First-principles data

## Mo₂SSe₃, 2D sheet
PBE results
remark: doubtful
ionization energy: 5.26 eV

## plumbous oxide (PbO), 2D sheet, +3% in-plane uniaxial strain perpendicular to the shortest lattice vector
PBE results
ionization energy: 4.52 eV

## SnGeSeTe, 2D sheet, +1.6% uniaxial strain along the shortest lattice vector
rev-vdW-DF2 results
remark: doubtful
ionization energy: 4.12 eV

## AlIn₄GaTe₃Se₃, 2D sheet, -0.75% equibiaxial in-plane strain
HSE06@PBE results
remark: doubtful
ionization energy: 5.90 eV

## SrSnO2, sheet
r2SCAN+rVV10 results
remark: doubtful
ionization energy: 4.72 eV

## HfTiSiGeTe₈, 2D sheet
revPBE results
remark: doubtful
ionization energy: 4.59 eV

## plumbous sulfate (PbSO₄), 2D sheet, fixed SnSO₄ cell
revPBE results
ionization energy: 7.74 eV

## ZrSnS2Se2, sheet
HSE06 results
remark: doubtful
ionization energy: 6.45 eV

## Hf2Te3S3, sheet, +1% biaxial strain in its plane
r2SCAN results
remark: doubtful
ionization energy: 4.67 eV

## Sn₃Se₄S₂, 2D sheet, -2% in-plane uniaxial strain perpendicular to the shortest lattice vector
r2SCAN results
ionization energy: 6.44 eV

## HfZrN₂Br₂, 2D sheet
r2SCAN results
ionization energy: 6.48 eV

## GaBCO, 2D sheet, fixed AlBCO cell
LDA results
remark: doubtful
ionization energy: 6.66 eV

## BiSbTe₃, 2D sheet
PBE results
ionization energy: 5.19 eV

## HfS3, sheet
PW91 results
ionization energy: 6.00 eV

## GeSc2Te4, sheet, +1.6% uniaxial strain along a shortest lattice vector
WC results
ionization energy: 5.36 eV

## InGaSSe, sheet, +2.4% uniaxial strain in its plane, at right angles to a shortest lattice vector
r2SCAN results
ionization energy: 6.30 eV

## MoS2, sheet, -0.8% biaxial strain in its plane
PBEsol results
ionization energy: 5.90 eV

## Sc₂SeTe₂, 2D sheet, +2.4% in-plane uniaxial strain perpendicular to the shortest lattice vector
PBE results
ionization energy: 5.38 eV

## Sn₃S₄Se₂, 2D sheet, -0.75% in-plane uniaxial strain perpendicular to the shortest lattice vector
PBEsol results
ionization energy: 6.17 eV

## gallium monosulfide (GaS), 2D sheet
HSE06@PBE results
ionization energy: 6.80 eV

## Sb₂Ge₃O₉, 2D sheet, +1.5% in-plane uniaxial strain perpendicular to the shortest lattice vector
PBE0@PBE results
ionization energy: 7.76 eV

## Sn₂SeTe, 2D sheet
r2SCAN results
remark: doubtful: the k-points may have missed a band edge, or a crossing of bands
ionization energy: 4.35 eV

## germanium(II) selenide (GeSe), 2D sheet
LDA results
ionization energy: 4.41 eV

## GeSc₂STe₃, 2D sheet
LDA results
remark: doubtful
ionization energy: 5.23 eV